formula & symmetry & functional & average volume per atom [Å^3/atom] \\
\hline
orthorhombic Mo3Ti & Immm, orthorhombic & EAM (force field) & 16 \\
Pd4AgAu2 & C2/c & DFT (PBEsol) & 15 \\
tetragonal CNbRu & P4/nmm, tetragonal & PET-OMat-S (machine-learned potential) & 13 \\
trigonal Ag3CoCu2 & P3m1, trigonal & DFT (r2SCAN) & 14 \\